| Compound | Symmetry | Case | Functional | Remark | Result |
|---|---|---|---|---|---|
| beta-Si3N4 | - | Al-Si pair (AlSi–SiN), lowest formation energy configuration for each q | HSE06 | the pair may not be bound; not checked against measurements | P_min (q = 0), lowest principal value of the elastic dipole tensor Pij (P > 0 for expansion) 13.1 eV; second-largest principal component of the elastic dipole tensor for charge state 0 (positive if the defect expands the lattice) 35.9 eV; highest principal component of the elastic dipole tensor, P_max (charge state 0, positive for expansion of the host) 40.5 eV |
| the gas-phase protolysis RuCl4 + N2H4 → Ru(NH2NH)Cl3 + HCl | - | - | transition-state theory with Eckart tunneling on PBE0-D3(BJ)//ωB97X-D3(BJ) | the same calculation in ωB97M-V missed its lab check on rates; in ωB97M-V at 300 °C it's limited by collisions, so only an upper bound; a ground state's spin is unsure; needs a change of spin, so may be far slower; overstated, as the saddle lies below the reactants | decadic logarithm of the infinite-pressure rate coefficient in cm³ s⁻¹ molecule⁻¹ for the triplet route at 100 °C -9.4; decadic logarithm of the infinite-pressure rate coefficient in cm³ s⁻¹ molecule⁻¹ for the triplet route at 200 °C -9.3; decadic logarithm of the infinite-pressure rate coefficient in cm³ s⁻¹ molecule⁻¹ for the triplet route at 300 °C -9.3; decadic logarithm of the infinite-pressure rate coefficient in cm³ s⁻¹ molecule⁻¹ for the triplet route at 400 °C -9.3 |
| amorphous In-Ga-O with In:Ga = 3:1 | - | In atom (neighbours O at 2.12, 2.12, 2.14, 2.14 and 2.18 Å; nearest metal Ga at 3.27 Å; 2.84 Å from the defect) at interstitial H (charge +1; as a hydroxyl; nearest metals In at 2.4 Å, In at 2.6 Å, Ga at 2.8 Å, In at 2.8 Å and In at 3.0 Å) | HSE06 ΔSCF on r²SCAN geometries | not checked against measurements; a learned potential made the glass; includes a lasting rearrangement of the glass; without the cell's charged background, about 0.2 eV higher per unit of positive charge | In 3d BE shift vs. mean In BE of the defect-free film 0.01 eV |
| gas-phase silylation MoHCp(CO)3 + Si2H6 → Mo(SiH3)Cp(CO)3 + SiH4 | - | - | PW6B95-D3(BJ)//ωB97X-D3(BJ) | not checked against measurements | ΔH‡ (298 K, singlet path, vs. separated reactants) 244.5 kJ mol⁻¹ |
| hydroxylated bixbyite In2O3(111), with 3.4 bridging OH per nm² | - | reaction O-H* + GaMe3 → O-GaMe2* + CH4 (first ligand exchange), 1.78 nm² cell | transition-state theory on r²SCAN+rVV10 | this method missed its lab check on barriers; a higher saddle may lie on the way | log₁₀ of the first-order rate constant for reaction from the adsorbed state, in s⁻¹, at 100 °C 1.6; log₁₀ of the first-order rate constant for reaction from the adsorbed state, in s⁻¹, at 200 °C 4.0; log₁₀ of the first-order rate constant for reaction from the adsorbed state, in s⁻¹, at 300 °C 5.6; log₁₀ of the first-order rate constant for reaction from the adsorbed state, in s⁻¹, at 400 °C 6.7 |
| W* on O-precovered, Si-terminated tetragonal WSi2(112) (14.5 O/nm²) | - | in-plane cell area 1.24 nm² | rev-vdW-DF2 | this method missed its lab check on clean surfaces; the surface itself rearranges; the layer rearranges into a higher form than its reference, and a lower one may exist; an adsorbed state may be short-lived; the layer has a lower arrangement that the search missed; may include a further rebuilding of the surface | ΔE_form vs. W(s) 1.05 eV; shift in adsorption energy vs. the clean surface (positive if weaker) -0.41 eV |
| amorphous In-Zn oxide (In:Zn = 5:1) | - | O atom (of a hydroxyl; neighbours Zn at 2.02 Å (which has 4 O), In at 2.18 Å (6 O), In at 2.37 Å (6 O); H at 0.992 Å; 0.99 Å from the defect) at interstitial H (charge +1; as a hydroxyl; nearest metals Zn at 2.4 Å, In at 2.6 Å, In at 2.7 Å, In at 3.0 Å and In at 3.1 Å) | LAK ΔSCF on r²SCAN geometries | a learned potential made the glass; without the cell's charged background, about 0.2 eV higher per unit of positive charge | O 1s BE shift vs. mean O BE of the defect-free film 1.57 eV |
| reaction of H3PO4 with Al(OH)2(H2O)–NH2 (model compound for AlN) that cleaves the Al–N linkage in aqueous solution | - | explicit solvation by 3 further H2O, 1 mol dm⁻³ etchant, mechanism in which the metal first coordinates the new ligand | ωB97M-V/SMD//B3LYP-D4 | this method missed its lab check; includes the metal's uptake of water; the metal may hold too few waters | electronic energy of the reactant complex relative to the isolated reactants -93.9 kJ mol⁻¹; ΔE‡_el (separated reactants → TS1, Al-O bond formation) -58.1 kJ mol⁻¹; electronic energy of the uncleaved intermediate with a new non-water group attached to the metal, relative to the sum of the isolated reactant energies -125.0 kJ mol⁻¹; electronic energy of TS2 (Al-N bond cleavage and H transfer) relative to the separated reactants -61.4 kJ mol⁻¹; electronic energy of the post-reaction complex with respect to the separated reactants -111.1 kJ mol⁻¹ |
| reactant-side complex in the gas-phase protolytic ligand exchange RhCl3 + CH3CH(CH3)OH → Rh(CH3CH(CH3)O)Cl2 + HCl | - | spin singlet | ωB97M-V//ωB97X-D3(BJ) | not checked against measurements; a ground state's spin is unsure | 298 K enthalpy referenced to the isolated reactants -117.9 kJ mol⁻¹ |
| wurtzite AlN | P63mc | Ge on Al's site next to Zr on Al's site, charge +1, spin 1/2, about Cs symmetry, nucleus: Al with 4 N at 1.87 to 1.93 Å, 3.0 Å from the atom with the most spin | PBEsol on HSE06 geometries | this charge is never the stable one; the isotropic part lacks core polarization | ²⁷Al Fermi contact coupling A_iso 19.4 MHz; ²⁷Al anisotropic hyperfine constant b (A∥ = a + 2b) 0.21 MHz |
| the second intermediate in the aqueous cleavage of the Mo-O bond of MoO2(OH)-OMoO2OH (a cluster model of MoO3) by H2PO4⁻ | - | 3 further explicit waters, etchant at 1 mol/L, a path on which the metal first binds the new group; at this point: with the bond whole and a new group other than water on the metal | B3LYP-D4/C-PCM | - | Mo(central)–O(leaving) bond length 2.303 Å |
| reaction Al(N(CH3)2)2(Me-amd)* → Al(N(CH3)2)2* + Me-amd* on Al/Cu-terminated η2-CuAl(001) (axes b < c < a) | - | Me-amd: N,N'-dimethylacetamidinate | rev-vdW-DF2 | the barrier may be too low, as DFT didn't follow the whole path | Al-N separation at the saddle point for the dissociating bond 2.69 Å; rigid-slab imaginary frequency at the first-order saddle point, given as a positive number 70 cm⁻¹; Bader charge on the adsorbate in the transition state (net) -0.66 e; zero-point vibrational energy correction to the forward reaction barrier -0.06 eV |
| Ge(C2O4)2(OH)(H2O)⁻ (aq) | - | octahedral, singlet, ligand bound by 4 carboxyl O; ligand, in any protonation state: oxalate | ωB97M-V/SMD//B3LYP-D4 with 12 explicit outer waters | - | combined IAO charge of all outer-sphere H2O molecules -0.09 e |
| Sn migration along the N-terminated Cu(111)/TiN(111) coincidence interface | - | coincidence-site match of 4:3 surface cells, θ = 30°, TiN strain -2.4%, -2.4% | PBEsol | the same calculation in r2SCAN missed its lab check; an idealized interface | energy of the segregated solute minus that at its most stable site in bulk Cu 0.02 eV |
| amorphous indium gallium zinc oxide with an atomic ratio of In:Ga:Zn = 4:1:1 | - | Ga atom (neighbours O at 1.91, 1.94, 2.01 and 2.08 Å; H at 1.55 Å; nearest metal In at 3.04 Å; 1.55 Å from the defect) at interstitial H (charge -1; as H on metal; nearest metals Ga at 1.6 Å, In at 2.8 Å, In at 3.1 Å, In at 3.3 Å and Ga at 3.3 Å) | HSE06 on r²SCAN geometries | such values missed their lab check; a learned potential made the glass; usually not the lowest form at this charge | quadrupole interaction constant C_Q of the ⁷¹Ga nucleus -38.1 MHz; electric-field-gradient (EFG) asymmetry η 0.40 |
| heterobilayer of ZrSSe over HfSe2, stacked AbC AcB, with atomic planes S, Zr, Se from the bottom up in the upper layer | - | anion positions in capital letters, lowest plane first, strained to remove the lattice mismatch | optB86b-vdW | not checked against measurements; sensitive to the choice of valence shells | interlayer gap Δz between the interfacial atomic planes 3.060 Å |
| alpha-GaN | - | Fe-Li pair (FeGa–LiGa), charge -2, spin 5/2, about Cs symmetry, nucleus: Ga with 4 N at 1.93 to 1.96 Å, 3.18 Å from the atom with the most spin, mean of 2 alike | r²SCAN on HSE06 geometries | the isotropic part lacks core polarization; in a test radical the isotropic part was over 25% off the all-electron value | ⁶⁹Ga isotropic hyperfine coupling 7.70 MHz; ⁶⁹Ga anisotropic hyperfine parameter b (A∥ = a + 2b) 0.82 MHz |
| monoclinic HfO2 | - | Lu-Cu pair (Lu_Hf–Cu_i), charge +1, spin 1/2, about C1 symmetry, nucleus: Lu with 7 O at 2.14 to 2.32 Å, part of the defect, 2.99 Å from the atom with the most spin | HSE06 | - | spin density integrated over the atom's Voronoi cell -0.002 electrons; d-orbital spin population in the atom's PAW sphere -0.002 electrons |
| SiBr3/MoSi2(110) (tetragonal phase, Mo/Si-terminated) | - | - | RPBE//rev-vdW-DF2 | the same calculation in rev-vdW-DF2 missed its lab check | E_form (ref. HBr(g), SiH4(g), H2(g)) -3.00 eV |
| Zn4SeS3 | P-43m | Br on S's site, an ordered alloy, with the pure elements as reservoirs | HSE06 | not checked against measurements | formation energy for EF in the middle of the band gap 0.51 eV; most stable charge state with the Fermi level at midgap 1 e; formation energy in the +1 charge state with the Fermi level at the valence band maximum -1.01 eV |
| hydroxylated monoclinic ZrO2(-111) surface (4.5 bridging OH/nm²) | - | surface O atom (bonded to 3 Zr, and to Ti of the adsorbate; 0.8 Å below the adsorbate-free surface's top heavy atom) beside the adsorbed product of the step O-H* + TiCl4 → O-TiCl3* + HCl, coverage 0.75 × 10¹⁴ cm⁻² | r²SCAN on r²SCAN+rVV10 geometries | the product may have lower forms | O Bader charge (ground state) -1.33 e; atoms-in-molecules (AIM) charge on O with the core vacancy present and its charge counted -0.84 e |
| bixbyite Y2O3 | - | substitutional Al impurity at the Y site (AlY), q = +1, S = 1/2, 6-fold coordinated Y site with a mean O–Y distance of 2.28 Å, approximate C1 symmetry | HSE06 | - | total spin population on the Al atoms -0.01 electrons; total spin population on the O atoms 1.03 electrons; total spin population on the Y atoms -0.03 electrons |
| H3PO4-mediated hydrolytic scission of the Si–O bond in aqueous Si(OH)3-OAl(OH)2(H2O) (a molecular model of aluminum silicate) | - | 3 extra explicit H2O, [etchant] = 1 M, associative pathway | PBE0-D3(BJ)/SMD//B3LYP-D4 | this method missed its lab check; includes the metal's uptake of water; the metal may hold too few waters; forms with a further bridge, which can be much lower, were left out | Gibbs free energy of the product complex relative to the separated reactants at 25 °C -7.8 kJ mol⁻¹ |
| pristine Mo(110) | - | Ni atom (in C10H9Ni; bonded to 4 C, and to 4 Mo of the surface) of reacted NiCp2 (split into C10H9Ni (on Mo) and H (on Mo)), coverage 0.89 × 10¹⁴ cm⁻² | r²SCAN ΔSCF on r²SCAN+rVV10 geometries | its lab check passed, but had no case like this; its calibration, in a metal, may not carry over; other products may be lower; less sure for a transition metal in a compound | Ni 2p3/2 BE (vs. EF, one-point calibration to experiment) 853.21 eV |
| reaction Al(CH3)2Cl* → Al(CH3)Cl* + CH3* on Al-terminated γ-TiAl(110) precovered with 17.5 Al per nm² | - | in-plane cell area 1.37 nm² | harmonic transition-state theory on RPBE//rev-vdW-DF2 | an adsorbed state may be short-lived; the barrier may be too high, as the path starts above the reactants' lowest state; may be too fast, as any rise to the separated fragments isn't counted | log10 kf(200 °C) in s⁻¹ 4.8; log10 kf(300 °C) in s⁻¹ 6.0; log10 kf(400 °C) in s⁻¹ 6.9 |
| Mo3Al | Pm-3n | free-standing 1.42 nm thick (100) film, 11 atomic layers, both faces Al/Mo-terminated | RPBE on rescaled r²SCAN geometries | this method missed its lab check on elements' work functions | work function Φ 4.48 eV |
| ZB GaAs | - | Si-vacancy pair (SiAs–VGa), lowest formation energy configuration for each q | DD-r²SCAN | the pair may not be bound | (2−/3−) level relative to the valence band maximum 1.09 eV; pressure derivative of the (-2/-3) level position above the valence-band maximum 9 meV/GPa; pressure coefficient of the energy separation from the (-2/-3) level up to the CBM 105 meV/GPa |
| one Br atom on free-standing monolayer h-BN with a four-atom hole (one N and its three neighbours) | - | at the transition state for passing through | HSE06-D3(BJ) on r²SCAN+rVV10 geometries | bonds of the sheet break open; the top is no saddle, but the path's highest minimum | M_tot (spin) 1 Bohr magnetons; largest absolute site moment pointing against the main moment, in its PAW sphere 0.59 Bohr magnetons; largest site-projected magnetic moment, absolute value within its PAW sphere 0.60 Bohr magnetons; theoretical E_LUMO − E_HOMO at Γ (68 sheet atoms per periodic cell) 2.02 eV |
| interstitial Sn in amorphous Si2N2O | - | charge state +1, EF at midgap, averaged over the lowest-energy site of each cell | HSE06 on r²SCAN geometries | not checked against measurements; a learned potential made the glass; the guest binds to a flaw of the glass in some cells | formation energy with μ_Sn set to the energy of an isolated Sn atom -0.42 eV |
| single adatom of Al at a step of type A (square microfacet) on Pd(111) | - | - | r²SCAN+rVV10 | this method missed its lab check on metal adatoms; the adatom is metastable, as it's lower once it enters or rearranges the surface; the slab's magnetism may be an artefact | step-foot adsorption energy, E_ads = E(slab+atom) − E(slab) − E(atom) -6.017 eV |
| bare Cu(100) surface | - | band of the Mo-O stretch of O bonded to Cu and Mo (one mode per cell) at the reacting site after the step MoO2Cl2 → MoO2Cl* + Cl*, in-plane cell area of 1.0 nm² | PBEsol | such values missed their lab check in r2SCAN+rVV10; the product may have lower forms | harmonic vibrational frequency 844 cm⁻¹ |
| F/a-SiO2 at 4.1 F atoms nm⁻² | - | surface O atom (bonded to 2 Si, and to Mo of the adsorbate; 2.0 Å below the adsorbate-free surface's top heavy atom) beside reacted Mo(NMe2)4 (inserted into a surface Si-O bond), coverage 0.69 × 10¹⁴ cm⁻² | PBEsol ΔSCF on r²SCAN+rVV10 geometries | its lab check passed, but had no case like this; one small patch, and a learned potential made the glass; the surface is metastable, as it has a lower form; other products may be lower | O 1s core-level binding energy (CLBE, from the surface's pre-adsorption vacuum level, aligned to one measured peak) 538.52 eV; oxygen 1s core-electron binding energy shift (ΔCEBE) from the same level in the substrate -0.26 eV |